DFT results

Q: What does MACE-MPA-0 (machine-learned potential) give for Fe2Ni4MgHgN2 in I4/mmm?
A: The transverse wave speed cT in a polycrystalline solid is 2.668 km/s and the Debye temperature (elastic) is 392.5 K.

Task: estimate the PBEsol result for Ga7N2P4As in R3m.
Answer: single-crystal elastic constant C44 46.46 GPa, νH 0.279, theoretical Vickers hardness (Hv, empirical model) 7.282 GPa, polycrystalline longitudinal sound velocity 5.758 km/s, transverse wave speed cT in a polycrystalline solid 3.188 km/s and Debye temperature (elastic) 404.5 K

Q: What does HSE06 give for MgYAu2Hg2 in P-3m1?
A: The electronic DOS in a window of about ±0.2 eV centered on the Fermi energy is 0.384 states/eV per atom.

Task: estimate the PBEsol result for Mg2EuAs2 in P-3m1 ((0001) plane strained biaxially by -1%).
Answer: lowest ω_opt(Γ) (< 0 if imaginary) 105.7 cm⁻¹

Q: What does PBEsol give for MgMn3SeTe3 in C2?
A: The CBM effective mass is 2.23 m₀.

Task: estimate the r2SCAN result for Ti2Zn2C in R-3m.
Answer: calculated E_gap 0.00 eV

Q: What does LDA give for Cd2SnSe4 in I-42m?
A: The volume per atom is 27.2 Å³/atom.

Task: estimate the r2SCAN result for Heusler Co2MnSb (at 3 GPa) (remark: without LO-TO splitting).
Answer: highest-frequency Γ mode without LO–TO splitting 248 cm⁻¹

Task: estimate the PBEsol result for Cu2GeSe2Te in Imm2 (remark: without LO-TO splitting).
Answer: highest-frequency Γ mode without LO–TO splitting 258 cm⁻¹

Task: estimate the EAM (force field) result for Pd3Pt3Ag2 in C2/m.
Answer: transverse wave speed cT in a polycrystalline solid 1.948 km/s and Debye temperature (elastic) 265.6 K

Q: What does BEEF-vdW give for Li4CuNCl2 in Immm?
A: The enthalpy of formation is -1.12 eV per atom.

Task: estimate the PBEsol result for Ca2Ga4Se3S5 in Pm (remark: doubtful).
Answer: directional harmonic mean hole mass ⟨1/mh*⟩⁻¹ 0.632 m₀

Task: estimate the r2SCAN result for CsRbBr2 in P-6m2 (3/3 SL).
Answer: ρ 3.498 g/cm3, average nearest-neighbor distance ⟨dNN⟩ 3.550 angstrom, lattice parameter a 4.875 angstrom, lattice parameter c 26.16 angstrom, average distance between Cs and its 6 nearest neighbours 3.619 angstrom and average distance between Rb and its 6 nearest neighbours 3.503 angstrom

Q: What does SevenNet-0 (machine-learned potential) give for La3Fe2RuCo6 in C2/m?
A: The transverse wave speed cT in a polycrystalline solid is 1.879 km/s and the Debye temperature (elastic) is 240.8 K.

Task: estimate the r²SCAN-L result for Ti4VPd3 in P4/mmm.
Answer: volume per atom 15.5 Å³/atom

Task: estimate the HSE06 result for Nb2CuCS2 in P3m1.
Answer: lowest ω_opt(Γ) (< 0 if imaginary) 88.80 cm⁻¹

Task: estimate the MACE-MPA-0 (machine-learned potential) result for CaCrMnP2 in I-4m2 (remark: doubtful: it relaxed to a cell whose proportions differ from the given one's by over 8%; without LO-TO splitting).
Answer: highest-frequency Γ mode without LO–TO splitting 308 cm⁻¹

Task: estimate the PBEsol result for Li2BeSnSe4 in I-4.
Answer: static dielectric constant ε0 8.9

Q: What does PET-OMAD-S (machine-learned potential) give for LaIrGe3 in I4mm?
A: The volume per atom is 19.5 Å³/atom.

Q: What does r2SCAN give for calcium tellurate (CaTeO4) in P2/c?
A: The directional harmonic mean hole mass ⟨1/mh*⟩⁻¹ is 3.049 m₀.

Task: estimate the PET-OMAD-S (machine-learned potential) result for NbSi4C5 in Imm2.
Answer: K0 202 GPa

Q: What does r²SCAN+D4 give for InGaS2 in Pmn21?
A: The volume per atom is 22.0 Å³/atom.

Task: estimate the PET-OMat-S (machine-learned potential) result for BiInS3 in P21/m ((010) plane strained biaxially by -0.8%).
Answer: volume per atom 26.2 Å³/atom

Task: estimate the rVV10 result for RaGa2Br6 in R3.
Answer: lowest ω_opt(Γ) (< 0 if imaginary) 26.36 cm⁻¹